GGA-PBEsol run on tetragonal SrCuAs (space group P4/nmm) finished: V/N = 21.3 A^3/atom